Formula, Space group, System, Method, Remark, Result
TaN, No. 189, "Os-for-N substitution, chemical-potential range limited by precipitation of the pure elements or by vacancies forming spontaneously, without other compounds as competing phases", PBEsol on r2SCAN geometries, not checked against measurements; may not be converged with the cell's size, "solution energy (Ta-rich, Os from bulk Os) 6.28 eV; solution energy (N-rich, Os from bulk Os) 8.97 eV"
"(001) surface of monoclinic HfO₂, hydroxylated with 7.6 bridging OH per nm²", -, "reaction O-H* + BCl3 → O-BCl2* + HCl (first ligand exchange), calculated in a cell of 1.06 square nanometers", transition-state theory on RPBE//r2SCAN+rVV10, r2SCAN+rVV10 missed its lab check on barriers; a higher saddle may lie on the way; a lower path may exist, "log10 of the rate constant of crossing the barrier in s⁻¹ (from the adsorbed state, 100 °C) 2.3; log10 of the rate constant of crossing the barrier in s⁻¹ (from the adsorbed state, 200 °C) 4.7; log10 of the rate constant of crossing the barrier in s⁻¹ (from the adsorbed state, 300 °C) 6.3; log10 of the rate constant of crossing the barrier in s⁻¹ (from the adsorbed state, 400 °C) 7.4"
monoclinic Ga₂O₃, -, "complex of a Be-for-Ga substitution and Li in an interstitial position, charge +1, spin 1/2, on the Ga site with 4 O at a mean 1.84 Å, about Cs symmetry, nucleus: Ga with 6 O at 1.91 to 2.08 Å, 2.08 Å from the atom with the most spin, mean of 2 alike", PBEsol on HSE06 geometries, the isotropic part lacks core polarization, isotropic ⁶⁹Ga hyperfine coupling a -55.8 MHz; axial ⁶⁹Ga hyperfine coupling b (A∥ = a + 2b) 0.23 MHz
"monoclinic ZrO₂ (P21/c) alloyed with Y and V at 6.25% and 6.25% of the metal sites, respectively", -, "fully relaxed, single Zr₂₈Y₂V₂O₆₄ SQS", r2SCAN+rVV10, -, effective coordination number of Y 6.6; mean bond length of Y 2.254 Å; effective coordination number of Zr 6.5; mean bond length of Zr 2.135 Å; effective coordination number of V 4.3; mean bond length of V 1.817 Å
Ni₂Si, No. 62, O in an interstitial position, PBEsol, not checked against measurements, "formation energy relative to that of O's most stable site (extreme Ni-rich limit, where a native defect costs no energy) 0.15 eV"
"vacant N site close to the coherent, pseudomorphic Al₀.₅Ga₀.₅N/GaN(0001) interface", -, "distance 4.1 Å into the Al₀.₅Ga₀.₅N from interface 2, N-face GaN(0001̄) against Al₀.₅Ga₀.₅N, site coordinated by 2 Al + 2 Ga", HSE06, one site in one model; a metastable level; this method missed its lab check, transition level above valence band of GaN (+3/+2) 0.42 eV; transition level below conduction band of GaN (+3/+2) 2.79 eV; transition level above valence band of Al0.5Ga0.5N (+3/+2) 0.85 eV; transition level below conduction band of Al0.5Ga0.5N (+3/+2) 3.30 eV; transition level above valence band of GaN (+2/+1) 0.33 eV; transition level below conduction band of GaN (+2/+1) 2.88 eV
"dimerized diamond(100)-(2×1) surface with a full monolayer of H, one per dimer atom", -, "etch step (*C)2(*CH)CH + O(g) → (*C)2(*CH)C• + OH(g) (O• taking H), simulation cell with a 1.01 nm² cross-section parallel to the surface", rev-vdW-DF2//r2SCAN+rVV10, not checked against measurements; other bonds change too, "reaction energy (from the separated reactants to the separated products) -0.10 eV; reaction energy (from the separated reactants to the adsorbed products, before desorption) -1.30 eV; desorption energy of the gaseous product 1.20 eV"
a parallel bilayer of GaSe-type AlSe on HfSe2 in AbC CaaC stacking, -, "sites lettered from the bottom, anions in capitals, strained to a common lattice", HSE06-D3(BJ) on r2SCAN+rVV10 geometries, not checked against measurements, electrostatic potential step (vacuum above minus below) 75.0 mV
gaseous Mg(SiH3)2, -, name: bis(silyl)magnesium, binary-encounter-Bethe (BEB) theory on Hartree-Fock orbitals with an ωB97M-V threshold, this method missed its lab check, peak total electron-impact ionization cross section 12.9 Å²
N on O's site in amorphous In-Ga oxide (In:Ga = 1:5), -, "at an O site originally bonded to Ga at 1.84 Å, Ga at 1.85 Å, Ga at 2.14 Å, Fermi level at the conduction band minimum, against ½N2 and ½O2", r2SCAN, "a learned potential made the glass; not checked against measurements, and a related check on crystals missed; a single hole may be bound too weakly; one site in one model", formation energy (charge 0) 4.28 eV
aqueous Si-N acid hydrolysis of Si(NH₂)₂(OH)-NHSiH₃ (SiN cluster model) with H₃O⁺, -, "extra explicit waters: 6, etchant: 1 M, mechanism: associative", ωB97M-V/SMD//B3LYP-D4, this method missed its lab check, electronic energy of the reactant complex relative to the separated reactants -87.6 kJ/mol; electronic energy of the first transition state relative to the separated reactants (Si-O forms) -71.5 kJ/mol; electronic energy of the first intermediate relative to the separated reactants (adduct) -106.9 kJ/mol; electronic energy of the second transition state relative to the separated reactants (2 H transfers) -81.6 kJ/mol; electronic energy of the second intermediate relative to the separated reactants (adduct) -96.7 kJ/mol; electronic energy of the third transition state relative to the separated reactants (2 H transfers) -94.2 kJ/mol
HCO on EtCp-precovered Mo(110) (2.3 EtCp/nm²), -, 1.75 nm² of surface per periodic cell, rev-vdW-DF2, this method missed its lab check on clean surfaces; the clean surface's cell may differ in width, change in adsorption energy from the clean surface (positive if weaker) 0.18 eV